We ran HISS on the (001) surface of namansilite (NaMnSi2O6) (film thickness 10.4 Å) and found that its maximum local spin moment is 3.475 μ_B. When strontium-site lutetium in scheelite strontium tungstate [No. 88] (25% Lu doping) is calculated with DFT (r2SCAN) (remark: doubtful: differences from other cells or methods may come from unequal k-meshes, smearings or other settings), the maximum local spin moment is 0.371 μ_B. When monoclinic manganese carbonate (010) [No. 13] (film thickness 14.3 Å) is calculated with DFT (r2SCAN) (remark: not the ground state), the maximum local spin moment is 4.431 μ_B. We ran DFT (r2SCAN) on triclinic BaCrP2O7 [No. 2] and found that its maximum local spin moment is 3.303 μ_B. We ran hybrid DFT (HSE06) on L12 Ni3In (311) (film thickness 5.6 Å) (remark: doubtful: the run may have ended in a false, metastable or unconverged electronic or spin state) and found that its maximum local spin moment is 0.984 μ_B. When tetragonal Rb2RuCl4Br2 (100) [No. 139] (film thickness 7.1 Å) is calculated with hybrid DFT (HSE06), the maximum local spin moment is 1.547 μ_B. We ran DFT (r2SCAN) on tetragonal Mn2NiAl3 (110) [No. 123] (film thickness 3.9 Å) and found that its maximum local spin moment is 3.969 μ_B. When LiCrBr4 [P2/m] is calculated with r2SCAN+rVV10, the maximum local spin moment is 2.962 μ_B.